Relaxed structures from a DFT study of the reaction O-Mn(EtCp)* + HCOOH → O-Mn(O2CH)* + EtCpH (co-reactant's ligand exchange; following O-H* + Mn(EtCp)2 → O-Mn(EtCp)* + EtCpH; the grafted Mn is bonded to one O and one OH of the surface) on α-cristobalite SiO2(101) with 4.9 single silanols per nm²

They can include metastable forms and reference structures, such as a clean host or a free molecule. Learned potentials proposed many of the starting structures, and made any amorphous part.

A slab (C8H26MnO66Si32, net moment 3 μB), relaxed in r2SCAN+rVV10 with the first 40 atoms held:
133
Lattice="12.8567 0 0 -2.0524 12.6918 0 0 0 25" pbc="T T F"
H 7.08 2.814 6
H 3.353 5.987 6
H -0.375 9.16 6
H 8.755 12.333 6
H 1.73 0.184 6.474
H 10.859 3.357 6.474
H 7.132 6.53 6.474
H 3.405 9.703 6.474
O 5.86 1.102 7.332
O 2.133 4.275 7.332
O 11.262 7.448 7.332
O 7.535 10.621 7.332
Si 6.589 2.542 7.355
Si 2.862 5.715 7.355
Si -0.866 8.888 7.355
Si 8.264 12.061 7.355
Si 2.254 0.294 7.843
O 9.266 0.518 7.774
Si 11.383 3.467 7.843
O 5.539 3.691 7.774
Si 7.656 6.64 7.843
O 1.812 6.864 7.774
Si 3.929 9.813 7.843
O 10.942 10.037 7.774
O 0 2.816 7.898
O 9.129 5.989 7.898
O 5.402 9.162 7.898
O 1.675 12.335 7.898
Si 5.232 0.017 8.345
O 2.383 1.84 8.29
Si 1.505 3.19 8.345
O 11.512 5.013 8.29
Si 10.634 6.363 8.345
O 7.785 8.186 8.29
Si 6.907 9.536 8.345
O 4.058 11.358 8.29
O 7.806 2.577 8.414
O 4.078 5.75 8.414
O 0.351 8.923 8.414
O 9.48 12.096 8.414
Si 9.105 1.72 8.851
O 10.408 2.675 8.865
Si 5.377 4.891 8.858
O 6.68 5.846 8.864
Si 1.65 8.069 8.858
O 2.958 9.016 8.863
Si 10.776 11.237 8.852
O -0.775 12.189 8.865
O 5.29 0.653 9.819
O 1.534 3.814 9.833
O 10.66 6.997 9.827
O 6.918 10.17 9.829
O 10.53 10.668 10.342
O 8.915 1.148 10.351
O 5.184 4.331 10.364
O 1.451 7.539 10.373
Si 4.599 0.369 11.244
O 0.077 2.139 11.241
O 9.206 5.32 11.232
O 1.781 11.64 11.187
Si 0.875 3.549 11.277
Si 9.992 6.737 11.266
O 5.522 8.465 11.26
Si 6.278 9.897 11.278
O 3.571 1.579 11.541
O -0.133 4.763 11.621
O 8.971 7.937 11.613
O 5.23 11.075 11.643
Si 9.395 1.351 11.884
Si 5.643 4.504 11.91
Si 1.911 7.747 11.914
Si 11.062 10.843 11.862
O -0.323 10.218 11.997
O 10.862 0.735 12.126
O 7.129 3.922 12.143
O 3.385 7.128 12.14
O 9.503 2.912 12.28
O 5.725 6.06 12.338
O -1.676 12.404 12.269
O 5.759 0.402 12.376
Si 12.412 1.095 12.374
O 2.031 3.532 12.412
Si 8.676 4.295 12.378
O 11.152 6.747 12.394
Si 4.934 7.464 12.4
O 2.014 9.291 12.37
O 7.449 9.942 12.391
Si 1.184 10.696 12.384
Si 3.355 2.652 12.733
Si 5.033 12.249 12.734
O 8.344 0.557 12.825
O 4.61 3.671 12.84
Si -0.378 5.893 12.755
O 0.878 6.907 12.841
Si 8.759 9.066 12.757
O 10.042 10.047 12.841
O 1.302 11.53 13.74
O -0.23 1.778 13.841
O 8.904 4.995 13.835
O 5.117 8.18 13.857
H 3.173 0.858 14.025
O 3.093 1.827 14.113
H 0.653 1.676 14.219
H 9.809 4.955 14.174
O -0.724 5.176 14.177
H 6.024 8.235 14.187
O 8.41 8.351 14.178
H 4.546 10.651 14.245
O 4.823 11.577 14.223
H -0.363 4.295 14.325
H 8.732 7.453 14.31
H -0.174 8.768 14.308
H 2.285 8.146 15.235
C 0.227 9.057 15.268
H 4.009 12.588 15.256
Mn 1.192 10.902 15.518
O 5.875 0.73 15.784
C 1.533 8.712 15.766
H -1.508 10.115 16.237
C -0.48 9.792 16.276
O 1.793 12.598 16.343
C 4.716 0.772 16.357
H 4.335 8.792 16.393
H 4.221 10.5 16.818
H 4.558 1.699 16.912
C 1.664 9.279 17.042
C 4.19 9.485 17.223
C 0.435 9.957 17.344
C 2.865 9.228 17.935
H 5.032 9.373 17.908
H 0.262 10.529 18.245
H 2.899 8.24 18.41
H 2.733 9.946 18.748

A slab (C8H26MnO66Si32, net moment 5 μB), relaxed in r2SCAN+rVV10 with the first 40 atoms held:
133
Lattice="12.8567 0 0 -2.0524 12.6918 0 0 0 25" pbc="T T F"
H 7.08 2.814 6
H 3.353 5.987 6
H -0.375 9.16 6
H 8.755 12.333 6
H 1.73 0.184 6.474
H 10.859 3.357 6.474
H 7.132 6.53 6.474
H 3.405 9.703 6.474
O 5.86 1.102 7.332
O 2.133 4.275 7.332
O 11.262 7.448 7.332
O 7.535 10.621 7.332
Si 6.589 2.542 7.355
Si 2.862 5.715 7.355
Si -0.866 8.888 7.355
Si 8.264 12.061 7.355
Si 2.254 0.294 7.843
O 9.266 0.518 7.774
Si 11.383 3.467 7.843
O 5.539 3.691 7.774
Si 7.656 6.64 7.843
O 1.812 6.864 7.774
Si 3.929 9.813 7.843
O 10.942 10.037 7.774
O 0 2.816 7.898
O 9.129 5.989 7.898
O 5.402 9.162 7.898
O 1.675 12.335 7.898
Si 5.232 0.017 8.345
O 2.383 1.84 8.29
Si 1.505 3.19 8.345
O 11.512 5.013 8.29
Si 10.634 6.363 8.345
O 7.785 8.186 8.29
Si 6.907 9.536 8.345
O 4.058 11.358 8.29
O 7.806 2.577 8.414
O 4.078 5.75 8.414
O 0.351 8.923 8.414
O 9.48 12.096 8.414
Si 10.774 11.237 8.85
Si 9.106 1.72 8.851
O 10.408 2.675 8.864
Si 5.377 4.891 8.859
O 6.681 5.846 8.865
Si 1.65 8.069 8.86
O 2.959 9.016 8.862
O -0.775 12.188 8.866
O 5.302 0.649 9.821
O 1.535 3.811 9.835
O 10.658 6.996 9.827
O 6.92 10.17 9.829
O 10.51 10.665 10.335
O 8.921 1.146 10.35
O 5.181 4.333 10.366
O 1.454 7.548 10.379
Si 4.603 0.356 11.24
O 0.075 2.133 11.237
O 9.202 5.316 11.23
O 5.523 8.455 11.25
O 1.783 11.631 11.169
Si 0.875 3.542 11.278
Si 9.989 6.732 11.266
Si 6.277 9.889 11.275
O 3.576 1.569 11.532
O -0.129 4.758 11.626
O 8.968 7.931 11.615
O 5.229 11.065 11.646
Si 11.052 10.836 11.85
Si 9.394 1.351 11.885
Si 5.636 4.5 11.914
Si 1.905 7.756 11.925
O -0.334 10.207 11.96
O 10.86 0.736 12.141
O 7.124 3.923 12.146
O 3.382 7.146 12.156
O 9.499 2.911 12.28
O 5.71 6.055 12.35
O -1.681 12.395 12.263
O 5.75 0.378 12.388
Si 12.413 1.09 12.373
O 2.028 3.514 12.415
Si 8.672 4.294 12.379
O 11.149 6.739 12.394
Si 4.935 7.468 12.401
O 2.001 9.3 12.386
O 7.446 9.935 12.392
Si 1.163 10.7 12.366
Si 3.356 2.635 12.729
Si 5.033 12.237 12.74
O 8.337 0.557 12.817
O 4.606 3.658 12.84
Si -0.379 5.89 12.758
O 0.873 6.907 12.844
Si 8.756 9.061 12.758
O 10.039 10.041 12.838
O 1.24 11.539 13.72
O -0.21 1.768 13.84
O 8.901 4.994 13.835
O 5.148 8.202 13.848
H 3.186 0.819 13.98
O 3.085 1.787 14.098
H 0.697 1.721 14.171
H 9.805 4.953 14.177
O -0.728 5.173 14.179
H 6.055 8.202 14.185
O 8.404 8.353 14.182
O 4.84 11.564 14.229
H -0.366 4.293 14.331
H 8.756 7.47 14.339
H 4.745 10.603 14.265
H -0.785 8.555 14.473
H 1.688 7.86 15.246
H 4.111 12.629 15.327
C -0.302 8.844 15.395
Mn 0.987 10.872 15.527
O 5.917 0.807 15.749
C 1.012 8.5 15.795
H 3.898 8.647 16.189
C 4.767 0.771 16.356
C -0.849 9.702 16.38
H 11.017 10.132 16.368
O 2.009 12.473 16.503
H 3.81 10.328 16.729
H 4.483 1.748 16.758
C 1.282 9.117 17.051
C 3.813 9.288 17.068
C 0.125 9.858 17.409
H 4.706 9.14 17.679
C 2.539 8.982 17.857
H 2.606 7.962 18.254
H 0.007 10.434 18.317
H 2.475 9.643 18.725

A slab (C8H26MnO66Si32, net moment 3 μB), relaxed in r2SCAN+rVV10 with the first 40 atoms held:
133
Lattice="12.8567 0 0 -2.0524 12.6918 0 0 0 25" pbc="T T F"
H 7.08 2.814 6
H 3.353 5.987 6
H -0.375 9.16 6
H 8.755 12.333 6
H 1.73 0.184 6.474
H 10.859 3.357 6.474
H 7.132 6.53 6.474
H 3.405 9.703 6.474
O 5.86 1.102 7.332
O 2.133 4.275 7.332
O 11.262 7.448 7.332
O 7.535 10.621 7.332
Si 6.589 2.542 7.355
Si 2.862 5.715 7.355
Si -0.866 8.888 7.355
Si 8.264 12.061 7.355
Si 2.254 0.294 7.843
O 9.266 0.518 7.774
Si 11.383 3.467 7.843
O 5.539 3.691 7.774
Si 7.656 6.64 7.843
O 1.812 6.864 7.774
Si 3.929 9.813 7.843
O 10.942 10.037 7.774
O 0 2.816 7.898
O 9.129 5.989 7.898
O 5.402 9.162 7.898
O 1.675 12.335 7.898
Si 5.232 0.017 8.345
O 2.383 1.84 8.29
Si 1.505 3.19 8.345
O 11.512 5.013 8.29
Si 10.634 6.363 8.345
O 7.785 8.186 8.29
Si 6.907 9.536 8.345
O 4.058 11.358 8.29
O 7.806 2.577 8.414
O 4.078 5.75 8.414
O 0.351 8.923 8.414
O 9.48 12.096 8.414
Si 9.107 1.721 8.851
O 10.408 2.677 8.864
Si 5.377 4.891 8.854
O 6.679 5.847 8.864
Si 1.649 8.067 8.859
O 2.956 9.016 8.863
Si 10.779 11.238 8.854
O -0.775 12.193 8.865
O 5.256 0.658 9.819
O 1.541 3.837 9.82
O 10.663 7.009 9.82
O 6.904 10.158 9.836
O 5.187 4.304 10.348
O 8.936 1.158 10.358
O 1.439 7.524 10.366
O 10.568 10.673 10.353
O 0.102 2.154 11.224
O 9.161 5.364 11.21
O 1.778 11.658 11.242
Si 4.581 0.396 11.256
Si 0.871 3.581 11.257
Si 9.975 6.764 11.251
O 5.46 8.541 11.33
Si 6.258 9.948 11.298
O 3.549 1.601 11.571
O -0.162 4.776 11.586
O 8.973 7.984 11.584
O 5.27 11.183 11.635
Si 9.42 1.396 11.886
Si 5.646 4.514 11.888
Si 1.904 7.719 11.909
Si 11.074 10.862 11.881
O 7.126 3.922 12.145
O 3.371 7.082 12.12
O -0.316 10.242 12.086
O 10.885 0.785 12.158
O 9.527 2.965 12.251
O 5.746 6.082 12.254
O 2.022 9.265 12.349
O -1.669 12.426 12.278
O 5.759 0.474 12.365
Si 12.441 1.13 12.374
O 2.021 3.596 12.395
Si 8.668 4.328 12.361
O 11.126 6.747 12.387
Si 4.909 7.455 12.409
O 7.441 9.972 12.403
Si 1.216 10.677 12.428
Si 3.335 2.709 12.732
Si -0.402 5.892 12.738
Si 8.752 9.091 12.747
Si 5.042 12.342 12.742
O 8.37 0.626 12.846
O 4.606 3.706 12.832
O 0.856 6.899 12.838
O 10.027 10.083 12.847
O -0.161 1.824 13.833
O 8.901 5.033 13.816
O 1.428 11.446 13.807
O 5.057 8.045 13.915
H 0.766 1.836 14.118
O 2.99 1.947 14.133
O -0.745 5.141 14.145
H 3.266 1.019 14.199
H -0.422 4.237 14.247
H 9.808 4.984 14.15
H 8.684 7.416 14.229
O 8.432 8.345 14.159
O 4.784 11.691 14.223
H 5.952 8.166 14.254
H -0.637 8.709 14.445
H 3.847 11.477 14.371
H 11.129 7.509 15.146
H -1.435 12.199 15.249
C -1.034 8.318 15.385
H 5.236 10.585 15.428
H 10.308 9.832 15.577
Mn 1.19 11.134 15.654
O 2.974 10.322 15.799
H -0.203 7.886 15.948
C -0.785 11.844 16.038
C 11.121 9.42 16.177
O 5.143 9.95 16.192
C 3.874 9.764 16.428
H 2.435 0.999 16.601
C -0.826 10.532 16.595
C 0.202 12.635 16.731
H 10.661 8.987 17.07
H 3.678 9.073 17.251
C 0.214 10.467 17.537
C 0.838 11.761 17.654
H 0.495 9.584 18.096
H 1.635 12.017 18.336

A slab (C8H26MnO66Si32, net moment 3 μB), relaxed in r2SCAN+rVV10 with the first 40 atoms held:
133
Lattice="12.8567 0 0 -2.0524 12.6918 0 0 0 25" pbc="T T F"
H 7.08 2.814 6
H 3.353 5.987 6
H -0.375 9.16 6
H 8.755 12.333 6
H 1.73 0.184 6.474
H 10.859 3.357 6.474
H 7.132 6.53 6.474
H 3.405 9.703 6.474
O 5.86 1.102 7.332
O 2.133 4.275 7.332
O 11.262 7.448 7.332
O 7.535 10.621 7.332
Si 6.589 2.542 7.355
Si 2.862 5.715 7.355
Si -0.866 8.888 7.355
Si 8.264 12.061 7.355
Si 2.254 0.294 7.843
O 9.266 0.518 7.774
Si 11.383 3.467 7.843
O 5.539 3.691 7.774
Si 7.656 6.64 7.843
O 1.812 6.864 7.774
Si 3.929 9.813 7.843
O 10.942 10.037 7.774
O 0 2.816 7.898
O 9.129 5.989 7.898
O 5.402 9.162 7.898
O 1.675 12.335 7.898
Si 5.232 0.017 8.345
O 2.383 1.84 8.29
Si 1.505 3.19 8.345
O 11.512 5.013 8.29
Si 10.634 6.363 8.345
O 7.785 8.186 8.29
Si 6.907 9.536 8.345
O 4.058 11.358 8.29
O 7.806 2.577 8.414
O 4.078 5.75 8.414
O 0.351 8.923 8.414
O 9.48 12.096 8.414
Si 9.107 1.721 8.85
O 10.408 2.677 8.864
Si 5.376 4.89 8.854
O 6.678 5.847 8.864
Si 1.649 8.067 8.86
O 2.957 9.016 8.863
Si 10.778 11.238 8.855
O -0.775 12.192 8.865
O 5.262 0.653 9.821
O 1.552 3.837 9.819
O 10.663 7.004 9.824
O 6.897 10.162 9.834
O 5.184 4.303 10.348
O 8.936 1.157 10.355
O 1.438 7.534 10.372
O 10.56 10.68 10.357
O 0.102 2.15 11.207
Si 0.872 3.577 11.249
O 9.144 5.375 11.214
O 1.778 11.659 11.25
Si 4.583 0.396 11.257
Si 9.973 6.766 11.256
O 5.455 8.548 11.335
Si 6.25 9.958 11.296
O 3.55 1.604 11.557
O -0.161 4.777 11.562
O 8.983 7.996 11.585
O 5.263 11.192 11.634
Si 9.417 1.404 11.881
Si 5.638 4.516 11.889
Si 1.895 7.723 11.918
Si 11.066 10.868 11.886
O 3.364 7.094 12.132
O -0.324 10.248 12.083
O 10.882 0.794 12.156
O 9.525 2.974 12.237
O 7.117 3.923 12.15
O 5.736 6.084 12.251
O -1.675 12.432 12.288
O 5.753 0.475 12.375
Si 12.438 1.138 12.368
O 2.013 3.587 12.396
Si 8.658 4.331 12.361
O 11.12 6.73 12.398
Si 4.905 7.461 12.415
O 2.003 9.266 12.375
O 7.44 9.99 12.392
Si 1.204 10.684 12.434
Si 3.332 2.702 12.727
Si -0.404 5.873 12.731
Si 8.742 9.102 12.744
Si 5.042 12.349 12.747
O 8.367 0.639 12.84
O 4.595 3.708 12.831
O 0.846 6.893 12.841
O 10.023 10.088 12.857
O -0.161 1.861 13.814
O 8.894 5.025 13.821
O 1.408 11.462 13.815
O 5.064 8.048 13.92
H 3.254 0.981 14.142
H 0.769 1.875 14.087
O 2.993 1.916 14.116
O -0.723 5.083 14.122
O 8.382 8.356 14.147
H -0.449 4.157 14.166
H 9.803 4.98 14.15
O 4.816 11.703 14.231
H 8.685 7.446 14.251
H 5.963 8.162 14.252
H 3.884 11.505 14.427
H -0.696 8.101 14.811
H -1.711 10.711 15.235
H 10.546 8.459 15.416
H 5.281 10.575 15.432
C 11.477 7.942 15.649
Mn 1.14 10.936 15.606
H 11.272 6.874 15.72
H 1.429 0.415 15.84
O 3.015 10.398 15.801
C -0.969 10.888 16
O 5.169 9.959 16.207
C -0.385 12.173 16.325
C 3.893 9.822 16.448
C -0.78 8.467 16.945
C -0.447 9.925 16.895
H 0.116 7.897 17.207
H 3.673 9.168 17.294
C 0.527 11.991 17.396
C 0.52 10.592 17.692
H 11.368 8.301 17.765
H 3.16 0.058 17.897
H 1.151 10.106 18.425

A slab (C8H26MnO66Si32, net moment 5 μB), relaxed in r2SCAN+rVV10 with the first 40 atoms held:
133
Lattice="12.8567 0 0 -2.0524 12.6918 0 0 0 25" pbc="T T F"
H 7.08 2.814 6
H 3.353 5.987 6
H -0.375 9.16 6
H 8.755 12.333 6
H 1.73 0.184 6.474
H 10.859 3.357 6.474
H 7.132 6.53 6.474
H 3.405 9.703 6.474
O 5.86 1.102 7.332
O 2.133 4.275 7.332
O 11.262 7.448 7.332
O 7.535 10.621 7.332
Si 6.589 2.542 7.355
Si 2.862 5.715 7.355
Si -0.866 8.888 7.355
Si 8.264 12.061 7.355
Si 2.254 0.294 7.843
O 9.266 0.518 7.774
Si 11.383 3.467 7.843
O 5.539 3.691 7.774
Si 7.656 6.64 7.843
O 1.812 6.864 7.774
Si 3.929 9.813 7.843
O 10.942 10.037 7.774
O 0 2.816 7.898
O 9.129 5.989 7.898
O 5.402 9.162 7.898
O 1.675 12.335 7.898
Si 5.232 0.017 8.345
O 2.383 1.84 8.29
Si 1.505 3.19 8.345
O 11.512 5.013 8.29
Si 10.634 6.363 8.345
O 7.785 8.186 8.29
Si 6.907 9.536 8.345
O 4.058 11.358 8.29
O 7.806 2.577 8.414
O 4.078 5.75 8.414
O 0.351 8.923 8.414
O 9.48 12.096 8.414
Si 5.382 4.894 8.842
Si 10.775 11.236 8.847
Si 9.104 1.718 8.853
O 10.408 2.672 8.865
O 6.68 5.853 8.862
Si 1.652 8.065 8.856
O 2.952 9.023 8.861
O -0.776 12.189 8.867
O 5.231 0.648 9.835
O 1.524 3.793 9.844
O 10.673 7.013 9.819
O 6.93 10.204 9.815
O 5.222 4.292 10.328
O 10.525 10.644 10.327
O 8.901 1.146 10.352
O 1.496 7.483 10.357
O 9.286 5.305 11.23
O 5.466 8.549 11.202
Si 4.576 0.433 11.295
O 0.083 2.164 11.335
Si 0.884 3.57 11.307
Si 10.026 6.745 11.265
Si 6.271 9.95 11.259
O 1.725 11.722 11.297
O -0.121 4.796 11.626
O 8.972 7.92 11.609
O 5.26 11.151 11.638
O 3.604 1.671 11.66
Si 5.74 4.556 11.837
Si 11.066 10.809 11.841
Si 9.423 1.328 11.875
Si 1.979 7.715 11.889
O -0.323 10.164 11.965
O 10.883 0.675 12.062
O 7.199 3.924 12.103
O 5.87 6.131 12.145
O 3.453 7.105 12.157
O 2.081 9.283 12.247
O -1.645 12.368 12.244
O 9.566 2.887 12.272
Si 5.009 7.481 12.339
O 5.763 0.455 12.404
Si 12.422 1.048 12.396
O 2.049 3.613 12.43
Si 8.749 4.275 12.366
O 11.188 6.792 12.39
O 7.442 9.939 12.377
Si 1.179 10.626 12.376
Si 8.751 9.06 12.739
O 8.371 0.566 12.849
Si 3.417 2.829 12.783
O 4.68 3.836 12.811
Si -0.345 5.936 12.756
O 0.932 6.923 12.842
O 10.037 10.034 12.826
Si 5.026 12.293 12.757
O 8.961 4.965 13.829
O 5.307 8.116 13.805
O -0.235 1.63 13.897
O 1.267 11.223 13.856
H 6.229 8.082 14.099
H 9.862 4.922 14.179
O -0.703 5.243 14.187
O 8.377 8.353 14.161
O 4.667 11.603 14.21
O 3.229 2.231 14.277
H 8.768 7.491 14.342
H -0.209 4.456 14.438
H -0.292 9.027 14.447
H 0.35 1.095 14.454
H 5.214 10.858 14.489
H 0.274 11.931 14.527
H 4.018 1.915 14.726
H 3.125 7.853 15.105
O -0.333 12.523 15.196
H 11.303 8.226 15.383
Mn 2.572 10.936 15.367
C -0.639 8.82 15.46
H 0.667 7.141 15.752
C 2.94 8.59 15.872
H -0.9 9.773 15.925
C 2.506 0.335 16.093
O 3.704 0.079 16.217
H 4.982 9.417 16.247
C 0.426 8.075 16.266
C 1.701 8.827 16.51
C 3.921 9.442 16.452
H 2.011 1.038 16.774
H 0.001 7.792 17.235
C 1.91 9.85 17.471
C 3.277 10.224 17.451
H 1.155 10.266 18.123
H 3.748 10.952 18.094

A slab (C7H24MnO64Si32, net moment 5 μB), relaxed in r2SCAN+rVV10 with the first 40 atoms held:
128
Lattice="12.8567 0 0 -2.0524 12.6918 0 0 0 25" pbc="T T F"
H 7.08 2.814 6
H 3.353 5.987 6
H -0.375 9.16 6
H 8.755 12.333 6
H 1.73 0.184 6.474
H 10.859 3.357 6.474
H 7.132 6.53 6.474
H 3.405 9.703 6.474
O 5.86 1.102 7.332
O 2.133 4.275 7.332
O 11.262 7.448 7.332
O 7.535 10.621 7.332
Si 6.589 2.542 7.355
Si 2.862 5.715 7.355
Si -0.866 8.888 7.355
Si 8.264 12.061 7.355
Si 2.254 0.294 7.843
O 9.266 0.518 7.774
Si 11.383 3.467 7.843
O 5.539 3.691 7.774
Si 7.656 6.64 7.843
O 1.812 6.864 7.774
Si 3.929 9.813 7.843
O 10.942 10.037 7.774
O 0 2.816 7.898
O 9.129 5.989 7.898
O 5.402 9.162 7.898
O 1.675 12.335 7.898
Si 5.232 0.017 8.345
O 2.383 1.84 8.29
Si 1.505 3.19 8.345
O 11.512 5.013 8.29
Si 10.634 6.363 8.345
O 7.785 8.186 8.29
Si 6.907 9.536 8.345
O 4.058 11.358 8.29
O 7.806 2.577 8.414
O 4.078 5.75 8.414
O 0.351 8.923 8.414
O 9.48 12.096 8.414
Si 9.106 1.72 8.85
O 10.407 2.676 8.864
Si 5.376 4.889 8.855
O 6.678 5.847 8.865
Si 1.652 8.069 8.86
O 2.957 9.018 8.862
Si 10.777 11.238 8.852
O -0.776 12.192 8.864
O 5.284 0.662 9.817
O 1.525 3.826 9.828
O 10.649 6.999 9.827
O 6.912 10.166 9.833
O 8.922 1.144 10.349
O 5.179 4.297 10.347
O 10.547 10.669 10.344
O 1.471 7.541 10.378
Si 4.562 0.387 11.227
O 0.043 2.176 11.238
O 9.155 5.359 11.237
O 1.745 11.658 11.154
Si 0.853 3.581 11.269
Si 9.966 6.762 11.264
O 5.472 8.509 11.283
Si 6.252 9.927 11.28
O 3.538 1.6 11.522
O -0.148 4.803 11.604
O 8.963 7.983 11.598
O 5.237 11.14 11.623
Si 9.391 1.374 11.881
Si 5.628 4.492 11.892
Si 1.911 7.76 11.926
Si 11.055 10.874 11.87
O 7.111 3.91 12.148
O -0.334 10.255 12.056
O 10.851 0.757 12.161
O 9.501 2.941 12.247
O 3.378 7.144 12.198
O -1.684 12.44 12.249
O 5.72 6.059 12.262
O 5.709 0.421 12.378
Si 12.404 1.129 12.379
O 2.006 3.564 12.404
Si 8.653 4.31 12.374
O 11.118 6.761 12.399
Si 4.939 7.462 12.412
O 2.013 9.312 12.358
O 7.417 9.969 12.405
Si 1.189 10.72 12.38
Si 3.321 2.669 12.722
Si -0.398 5.923 12.748
Si 8.741 9.103 12.749
Si 5.001 12.302 12.719
O 8.322 0.598 12.823
O 4.587 3.676 12.827
O 0.851 6.942 12.84
O 10.012 10.096 12.839
O 1.393 11.528 13.739
O -0.211 1.805 13.843
O 8.886 4.986 13.84
O 5.218 8.098 13.885
H 3.171 0.88 14.035
O 3.015 1.84 14.09
H 0.695 1.75 14.176
H 9.791 4.939 14.176
O -0.732 5.195 14.168
H 6.142 8.092 14.171
O 8.387 8.382 14.168
O 4.687 11.623 14.193
H -0.353 4.322 14.32
H 8.795 7.529 14.351
H 5.351 11.021 14.548
H -0.301 9.269 14.734
Mn 2.622 11.095 15.164
H 1.491 7.588 15.332
H -0.982 7.732 15.281
C -0.394 8.599 15.591
C 0.972 8.159 16.107
H 3.887 8.498 16.076
H -0.963 9.122 16.362
C 3.279 9.29 16.49
C 1.857 9.281 16.562
H 0.83 7.462 16.942
C 3.753 10.499 17.067
C 1.459 10.497 17.168
H 4.787 10.786 17.2
H 0.442 10.813 17.348
C 2.622 11.258 17.469
H 2.642 12.221 17.958

A slab (C7H24MnO64Si32, net moment 5 μB), relaxed in r2SCAN+rVV10 with the first 40 atoms held:
128
Lattice="12.8567 0 0 -2.0524 12.6918 0 0 0 25" pbc="T T F"
H 7.08 2.814 6
H 3.353 5.987 6
H -0.375 9.16 6
H 8.755 12.333 6
H 1.73 0.184 6.474
H 10.859 3.357 6.474
H 7.132 6.53 6.474
H 3.405 9.703 6.474
O 5.86 1.102 7.332
O 2.133 4.275 7.332
O 11.262 7.448 7.332
O 7.535 10.621 7.332
Si 6.589 2.542 7.355
Si 2.862 5.715 7.355
Si -0.866 8.888 7.355
Si 8.264 12.061 7.355
Si 2.254 0.294 7.843
O 9.266 0.518 7.774
Si 11.383 3.467 7.843
O 5.539 3.691 7.774
Si 7.656 6.64 7.843
O 1.812 6.864 7.774
Si 3.929 9.813 7.843
O 10.942 10.037 7.774
O 0 2.816 7.898
O 9.129 5.989 7.898
O 5.402 9.162 7.898
O 1.675 12.335 7.898
Si 5.232 0.017 8.345
O 2.383 1.84 8.29
Si 1.505 3.19 8.345
O 11.512 5.013 8.29
Si 10.634 6.363 8.345
O 7.785 8.186 8.29
Si 6.907 9.536 8.345
O 4.058 11.358 8.29
O 7.806 2.577 8.414
O 4.078 5.75 8.414
O 0.351 8.923 8.414
O 9.48 12.096 8.414
Si 9.107 1.721 8.848
O 10.407 2.677 8.864
Si 5.376 4.889 8.853
O 6.677 5.848 8.864
Si 1.651 8.068 8.86
O 2.957 9.018 8.862
Si 10.779 11.238 8.853
O -0.776 12.194 8.863
O 5.275 0.663 9.816
O 1.528 3.829 9.826
O 10.65 7.007 9.823
O 6.902 10.167 9.834
O 8.929 1.147 10.348
O 5.185 4.283 10.339
O 10.566 10.667 10.349
O 1.462 7.531 10.373
Si 4.556 0.4 11.23
O 0.05 2.188 11.243
O 9.148 5.38 11.232
O 1.734 11.674 11.18
Si 0.858 3.594 11.27
Si 9.964 6.779 11.259
O 5.453 8.535 11.299
Si 6.244 9.947 11.287
O 3.538 1.617 11.525
O -0.142 4.817 11.601
O 8.964 8.002 11.592
O 5.242 11.171 11.633
Si 9.407 1.395 11.874
Si 5.638 4.495 11.88
Si 1.911 7.751 11.919
Si 11.066 10.878 11.877
O 7.119 3.911 12.148
O -0.325 10.261 12.093
O 10.861 0.769 12.162
O 9.522 2.964 12.226
O 5.735 6.067 12.22
O 3.375 7.12 12.178
O -1.675 12.448 12.244
O 2.031 9.306 12.332
O 5.712 0.448 12.372
Si 12.415 1.136 12.381
O 2.01 3.581 12.407
Si 8.66 4.323 12.367
O 11.117 6.774 12.394
Si 4.932 7.454 12.399
O 7.415 9.983 12.406
Si 1.205 10.713 12.402
Si 3.327 2.688 12.724
Si -0.401 5.935 12.747
Si 8.739 9.117 12.747
Si 5.01 12.345 12.718
O 8.334 0.636 12.825
O 4.594 3.693 12.826
O 0.848 6.954 12.848
O 10.01 10.11 12.841
O -0.199 1.805 13.848
O 8.894 4.993 13.835
O 1.456 11.477 13.777
O 5.193 8.044 13.891
H 3.222 0.918 14.079
O 3.019 1.869 14.097
H 0.709 1.755 14.176
H 9.804 4.957 14.162
O -0.751 5.204 14.162
H 6.118 8.068 14.172
O 8.385 8.389 14.164
O 4.71 11.702 14.209
H -0.355 4.342 14.328
H 8.781 7.527 14.333
H 5.455 11.334 14.7
Mn 2.752 10.933 15.116
H 5.986 9.76 15.605
H 3.497 8.11 15.956
C 3.258 9.056 16.421
C 5.692 9.981 16.64
H 1.044 8.947 16.678
C 1.966 9.494 16.815
C 4.2 10.064 16.772
H 6.13 10.949 16.904
H 5.902 7.913 17.252
C 3.47 11.139 17.345
H 7.39 8.857 17.403
C 2.092 10.784 17.378
C 6.306 8.89 17.521
H 3.9 12.055 17.726
H 1.289 11.393 17.764
H 6.073 9.069 18.571
